the elementary step CH<sub>3</sub>NCHC(CH<sub>2</sub>)OH* → CH<sub>3</sub>NCHC(CH<sub>2</sub>)O* + H* on the Ni-terminated (100) surface of δ-Ni<sub>2</sub>Si (axes b < a < c) was studied in harmonic transition-state theory on rev-vdW-DF2 (remark: this method missed its lab check on barriers), where its log10(k<sub>1</sub>/s⁻¹), forward step, T = 200 °C equals 5.4, its log10(k<sub>1</sub>/s⁻¹), forward step, T = 300 °C equals 6.6, its log10(k<sub>1</sub>/s⁻¹), forward step, T = 400 °C equals 7.5, its log₁₀(k_−1/s⁻¹), reverse step, per site with θ = 1 for each reacting adsorbate, T = 300 °C equals 3.6 and its reactive sticking coefficient at 300 °C (log10) equals 0.0.
CH<sub>3</sub>OH(a) → CH<sub>3</sub>(a) + OH(a) on fluorine-precovered molybdenum (110) at 7.1 F nm⁻² (cell cross-section 1.12 nm^2) was studied in harmonic transition-state theory on optB88-vdW//rev-vdW-DF2 (remark: the same calculation in rev-vdW-DF2 missed its lab check on clean surfaces' barriers; the barrier may be too high, as the path starts above the reactants' lowest state; the layer rearranges into a higher form than its reference, and a lower one may exist), where its log10(k<sub>1</sub>/s⁻¹), forward step, T = 200 °C equals 1.4, its log10(k<sub>1</sub>/s⁻¹), forward step, T = 300 °C equals 3.7, its log10(k<sub>1</sub>/s⁻¹), forward step, T = 400 °C equals 5.3 and its log10 of the reactive sticking coefficient at 300 °C, neglecting site blocking by the layer equals -5.7.
*Ti(NH<sub>3</sub>)I<sub>2</sub> → *Ti(NH<sub>3</sub>)I + *I on the N/Ti-terminated TiN(100) facet was studied in harmonic transition-state theory on RPBE//rev-vdW-DF2, where its log10(k<sub>1</sub>/s⁻¹), forward step, T = 200 °C equals 5.6, its log10(k<sub>1</sub>/s⁻¹), forward step, T = 300 °C equals 7.0 and its log10(k<sub>1</sub>/s⁻¹), forward step, T = 400 °C equals 8.0.
Within harmonic transition-state theory on optB88-vdW//rev-vdW-DF2, the reaction of adsorbed cyclo[CCCH<sub>2</sub>CHCCHCH<sub>2</sub>CH] with adsorbed O to adsorbed cyclo[CCCH<sub>2</sub>CHCCCH<sub>2</sub>CH] and OH on Ir(111) (remark: the same calculation in rev-vdW-DF2 missed its lab check on barriers; a much lower path may exist) is found to have a common logarithm of the rate constant of the forward reaction in s⁻¹ per site, at 200 °C and unit coverages of -1.2, a common logarithm of the rate constant of the forward reaction in s⁻¹ per site, at 300 °C and unit coverages of 1.4, a common logarithm of the rate constant of the forward reaction in s⁻¹ per site, at 400 °C and unit coverages of 3.2 and a log₁₀(k_−1/s⁻¹), reverse step, per site with θ = 1 for each reacting adsorbate, T = 300 °C of 2.9.